Simulation summary

According to r2SCAN meta-GGA, ZrPd₃In₂ (space group P3̄m1) has a per-atom electron population of the occupied In(5p) states of 2.3 and a normalized first moment of the occupied In 5p projected density of states about EF of -3.40 eV.
At the r2SCAN meta-GGA level, CaCuAlSi₂ (space group I4̄m2) shows a per-atom electron population of the occupied Cu(3d) states of 9.7, a normalized first moment of the occupied Cu 3d projected density of states about EF of -4.06 eV, a per-atom electron population of the occupied Al(3p) states of 2.3, a normalized first moment of the occupied Al 3p projected density of states about EF of -5.22 eV, a per-atom electron population of the occupied Si(3p) states of 3.5 and a normalized first moment of the occupied Si 3p projected density of states about EF of -4.00 eV.